## Fe at the Σ19 symmetric tilt grain boundary of bcc Mo with boundary plane (116) and tilt axis [1-10], Mo substitutional site, 2.3 Å off the boundary plane, 1 solute/0.61 nm²
r2SCAN results
remark: this method missed its lab check
segregation energy from a substitutional site in bulk Mo (negative if bound): -0.18 eV